{"formula": "tetragonal BaO2", "sg": "I4/mmm", "case": "+2% biaxial strain in the (110) plane", "xc": "HSE06@PBE", "calculated energy gap [eV]": 3.99}
{"formula": "HfPtS2Se2", "sg": "Pm", "case": "+1.5% shear strain between [010] and [100]", "xc": "GW (G₀W₀@PBE)", "calculated energy gap [eV]": 1.09}
{"formula": "GaIn3As3Sb", "sg": "Amm2, orthorhombic", "xc": "r²SCAN+D3(BJ)-ATM", "calculated energy gap [eV]": 0.00}
{"formula": "YAl3N4", "sg": "Cmmm", "case": "-1.5% biaxial strain in the (001) plane", "xc": "GLLB-SC", "calculated energy gap [eV]": 3.51}
{"formula": "Sn2Ge2Se5S3", "case": "2D form", "xc": "HSE06@PBE", "calculated energy gap [eV]": 1.00}
{"formula": "SiGe11", "sg": "P3m1", "xc": "DFT-r2SCAN", "calculated energy gap [eV]": 0.00}
{"formula": "NbTaCs2O6", "sg": "P4/mmm, tetragonal", "xc": "DFT-PBEsol", "calculated energy gap [eV]": 1.34}
{"formula": "SrPbTi2O6", "sg": "Pmm2", "case": "+3% shear strain between [001] and [100]", "xc": "HSEsol", "calculated energy gap [eV]": 3.39, "experiment": "Pb0.5Sr0.5TiO3 (alloy): optical gap 3.55 eV (film)"}